At the Boltzmann equation in r2SCAN+rVV10, with Bi's mass set to 121.8 level, Al2BiAs (space group I-42d) (temperature: 300, mass of: Bi, mass: 121.8) shows a share of the lattice thermal conductivity that is tunnelling between modes at 300 K by the Boltzmann equation in r2SCAN, with one element's mass changed of 0.55 %, a share of the heat-carrying phonons' scattering that is by four-phonon collisions at 300 K by the Boltzmann equation in r2SCAN, with one element's mass changed of 14.8 %, a free path beyond which half of the heat is carried at 300 K by the Boltzmann equation in r2SCAN, with one element's mass changed of 354.1 nm, a lattice thermal conductivity along a at 300 K by the Boltzmann equation in r2SCAN, with one element's mass changed of 29.11 W/(m K), a lattice thermal conductivity along b at 300 K by the Boltzmann equation in r2SCAN, with one element's mass changed of 29.11 W/(m K) and a lattice thermal conductivity along c at 300 K by the Boltzmann equation in r2SCAN, with one element's mass changed of 25.30 W/(m K).
According to Boltzmann equation in r2SCAN+rVV10, with Te's mass set to 74.9, CuGa3As2Te2 (space group P-4m2) (temperature: 300, grain: 20, mass of: Te, mass: 74.9) has a share of the lattice thermal conductivity that is tunnelling between modes at 300 K by the Boltzmann equation in r2SCAN, with one element's mass changed of 0.71 %, a share of the heat-carrying phonons' scattering that is by four-phonon collisions at 300 K by the Boltzmann equation in r2SCAN, with one element's mass changed of 10.8 %, a free path beyond which half of the heat is carried at 300 K by the Boltzmann equation in r2SCAN, with one element's mass changed of 157.7 nm, a lattice thermal conductivity along a at 300 K by the Boltzmann equation in r2SCAN, with one element's mass changed of 16.99 W/(m K), a lattice thermal conductivity along b at 300 K by the Boltzmann equation in r2SCAN, with one element's mass changed of 16.99 W/(m K) and a lattice thermal conductivity along c at 300 K by the Boltzmann equation in r2SCAN, with one element's mass changed of 12.10 W/(m K).
At the Boltzmann equation in r2SCAN, with Ga's mass set to 280 level, GaGeO3 (space group P-31m) (temperature: 300, mass of: Ga, mass: 280.0) shows a share of the lattice thermal conductivity that is tunnelling between modes at 300 K by the Boltzmann equation in r2SCAN, with one element's mass changed of 1.00 %, a share of the heat-carrying phonons' scattering that is by four-phonon collisions at 300 K by the Boltzmann equation in r2SCAN, with one element's mass changed of 5.0 %, a free path beyond which half of the heat is carried at 300 K by the Boltzmann equation in r2SCAN, with one element's mass changed of 454.8 nm, a lattice thermal conductivity along a at 300 K by the Boltzmann equation in r2SCAN, with one element's mass changed of 23.09 W/(m K), a lattice thermal conductivity along b at 300 K by the Boltzmann equation in r2SCAN, with one element's mass changed of 23.09 W/(m K) and a lattice thermal conductivity along c at 300 K by the Boltzmann equation in r2SCAN, with one element's mass changed of 15.94 W/(m K).
According to Boltzmann equation in r2SCAN+rVV10, with Hg's mass set to 112.4, HgCd4Te5 (space group I-4) (temperature: 300, mass of: Hg, mass: 112.4) has a share of the lattice thermal conductivity that is tunnelling between modes at 300 K by the Boltzmann equation in r2SCAN, with one element's mass changed of 6.30 %, a share of the heat-carrying phonons' scattering that is by four-phonon collisions at 300 K by the Boltzmann equation in r2SCAN, with one element's mass changed of 36.5 %, a free path beyond which half of the heat is carried at 300 K by the Boltzmann equation in r2SCAN, with one element's mass changed of 85.6 nm, a lattice thermal conductivity along a at 300 K by the Boltzmann equation in r2SCAN, with one element's mass changed of 2.17 W/(m K), a lattice thermal conductivity along b at 300 K by the Boltzmann equation in r2SCAN, with one element's mass changed of 2.17 W/(m K) and a lattice thermal conductivity along c at 300 K by the Boltzmann equation in r2SCAN, with one element's mass changed of 1.94 W/(m K).
According to Boltzmann equation in r2SCAN+rVV10, with Cs's mass set to 1, Cs2Zn3SnP4 (space group C222) (temperature: 300, mass of: Cs, mass: 1.0) has a share of the lattice thermal conductivity that is tunnelling between modes at 300 K by the Boltzmann equation in r2SCAN, with one element's mass changed of 6.00 %, a share of the heat-carrying phonons' scattering that is by four-phonon collisions at 300 K by the Boltzmann equation in r2SCAN, with one element's mass changed of 7.0 %, a free path beyond which half of the heat is carried at 300 K by the Boltzmann equation in r2SCAN, with one element's mass changed of 43.9 nm, a lattice thermal conductivity along a at 300 K by the Boltzmann equation in r2SCAN, with one element's mass changed of 2.24 W/(m K), a lattice thermal conductivity along b at 300 K by the Boltzmann equation in r2SCAN, with one element's mass changed of 3.45 W/(m K) and a lattice thermal conductivity along c at 300 K by the Boltzmann equation in r2SCAN, with one element's mass changed of 3.30 W/(m K).
According to Boltzmann equation in r2SCAN, with Mo's mass set to 183.8, La6MoO12 (space group R-3) (temperature: 300, mass of: Mo, mass: 183.8) has a share of the lattice thermal conductivity that is tunnelling between modes at 300 K by the Boltzmann equation in r2SCAN, with one element's mass changed of 14.23 %, a share of the heat-carrying phonons' scattering that is by four-phonon collisions at 300 K by the Boltzmann equation in r2SCAN, with one element's mass changed of 5.5 %, a free path beyond which half of the heat is carried at 300 K by the Boltzmann equation in r2SCAN, with one element's mass changed of 29.4 nm, a lattice thermal conductivity along a at 300 K by the Boltzmann equation in r2SCAN, with one element's mass changed of 2.92 W/(m K), a lattice thermal conductivity along b at 300 K by the Boltzmann equation in r2SCAN, with one element's mass changed of 2.92 W/(m K) and a lattice thermal conductivity along c at 300 K by the Boltzmann equation in r2SCAN, with one element's mass changed of 3.75 W/(m K).
According to Boltzmann equation in r2SCAN, with Th's mass set to 88.9, huttonite (ThSiO4) (temperature: 300, mass of: Th, mass: 88.9) has a share of the lattice thermal conductivity that is tunnelling between modes at 300 K by the Boltzmann equation in r2SCAN, with one element's mass changed of 11.96 %, a share of the heat-carrying phonons' scattering that is by four-phonon collisions at 300 K by the Boltzmann equation in r2SCAN, with one element's mass changed of 6.1 %, a free path beyond which half of the heat is carried at 300 K by the Boltzmann equation in r2SCAN, with one element's mass changed of 17.6 nm, a lattice thermal conductivity along a at 300 K by the Boltzmann equation in r2SCAN, with one element's mass changed of 5.13 W/(m K), a lattice thermal conductivity along b at 300 K by the Boltzmann equation in r2SCAN, with one element's mass changed of 4.25 W/(m K) and a lattice thermal conductivity along c at 300 K by the Boltzmann equation in r2SCAN, with one element's mass changed of 4.74 W/(m K).
According to Boltzmann equation in r2SCAN+rVV10, with As's mass set to 118.7, chalcopyrite BeSnAs2 (temperature: 300, mass of: As, mass: 118.7) has a share of the lattice thermal conductivity that is tunnelling between modes at 300 K by the Boltzmann equation in r2SCAN, with one element's mass changed of 0.46 %, a share of the heat-carrying phonons' scattering that is by four-phonon collisions at 300 K by the Boltzmann equation in r2SCAN, with one element's mass changed of 6.6 %, a free path beyond which half of the heat is carried at 300 K by the Boltzmann equation in r2SCAN, with one element's mass changed of 311.5 nm, a lattice thermal conductivity along a at 300 K by the Boltzmann equation in r2SCAN, with one element's mass changed of 24.64 W/(m K), a lattice thermal conductivity along b at 300 K by the Boltzmann equation in r2SCAN, with one element's mass changed of 24.64 W/(m K) and a lattice thermal conductivity along c at 300 K by the Boltzmann equation in r2SCAN, with one element's mass changed of 21.45 W/(m K).
At the Boltzmann equation in r2SCAN, with K's mass set to 85.5 level, KNdO2 (space group R-3m) (temperature: 300, mass of: K, mass: 85.5) shows a share of the lattice thermal conductivity that is tunnelling between modes at 300 K by the Boltzmann equation in r2SCAN, with one element's mass changed of 2.40 %, a share of the heat-carrying phonons' scattering that is by four-phonon collisions at 300 K by the Boltzmann equation in r2SCAN, with one element's mass changed of 13.8 %, a free path beyond which half of the heat is carried at 300 K by the Boltzmann equation in r2SCAN, with one element's mass changed of 14.2 nm, a lattice thermal conductivity along a at 300 K by the Boltzmann equation in r2SCAN, with one element's mass changed of 7.69 W/(m K), a lattice thermal conductivity along b at 300 K by the Boltzmann equation in r2SCAN, with one element's mass changed of 7.69 W/(m K) and a lattice thermal conductivity along c at 300 K by the Boltzmann equation in r2SCAN, with one element's mass changed of 3.37 W/(m K).
According to Boltzmann equation in r2SCAN+rVV10, with Mg's mass set to 9, ordered Mg0.5Zn0.5Te (space group P-4m2) (temperature: 300, mass of: Mg, mass: 9.0) has a share of the lattice thermal conductivity that is tunnelling between modes at 300 K by the Boltzmann equation in r2SCAN, with one element's mass changed of 0.47 %, a share of the heat-carrying phonons' scattering that is by four-phonon collisions at 300 K by the Boltzmann equation in r2SCAN, with one element's mass changed of 18.2 %, a free path beyond which half of the heat is carried at 300 K by the Boltzmann equation in r2SCAN, with one element's mass changed of 168.9 nm, a lattice thermal conductivity along a at 300 K by the Boltzmann equation in r2SCAN, with one element's mass changed of 11.68 W/(m K), a lattice thermal conductivity along b at 300 K by the Boltzmann equation in r2SCAN, with one element's mass changed of 11.68 W/(m K) and a lattice thermal conductivity along c at 300 K by the Boltzmann equation in r2SCAN, with one element's mass changed of 10.15 W/(m K).
At the Boltzmann equation in r2SCAN+rVV10, with Ca's mass set to 118.7 level, CaSn4Te5 (space group R-3m) (temperature: 300, mass of: Ca, mass: 118.7) shows a share of the lattice thermal conductivity that is tunnelling between modes at 300 K by the Boltzmann equation in r2SCAN, with one element's mass changed of 34.29 %, a share of the heat-carrying phonons' scattering that is by four-phonon collisions at 300 K by the Boltzmann equation in r2SCAN, with one element's mass changed of 23.8 %, a free path beyond which half of the heat is carried at 300 K by the Boltzmann equation in r2SCAN, with one element's mass changed of 3.4 nm, a lattice thermal conductivity along a at 300 K by the Boltzmann equation in r2SCAN, with one element's mass changed of 1.31 W/(m K), a lattice thermal conductivity along b at 300 K by the Boltzmann equation in r2SCAN, with one element's mass changed of 1.31 W/(m K) and a lattice thermal conductivity along c at 300 K by the Boltzmann equation in r2SCAN, with one element's mass changed of 1.19 W/(m K).
At the Boltzmann equation in r2SCAN+rVV10, with Sn's mass set to 72.6 level, Sn(SO4)2 (space group C2/c) (temperature: 300, mass of: Sn, mass: 72.6) shows a share of the lattice thermal conductivity that is tunnelling between modes at 300 K by the Boltzmann equation in r2SCAN, with one element's mass changed of 16.22 %, a share of the heat-carrying phonons' scattering that is by four-phonon collisions at 300 K by the Boltzmann equation in r2SCAN, with one element's mass changed of 21.1 %, a free path beyond which half of the heat is carried at 300 K by the Boltzmann equation in r2SCAN, with one element's mass changed of 10.4 nm, a lattice thermal conductivity along a at 300 K by the Boltzmann equation in r2SCAN, with one element's mass changed of 1.85 W/(m K), a lattice thermal conductivity along b at 300 K by the Boltzmann equation in r2SCAN, with one element's mass changed of 0.98 W/(m K) and a lattice thermal conductivity along c at 300 K by the Boltzmann equation in r2SCAN, with one element's mass changed of 3.31 W/(m K).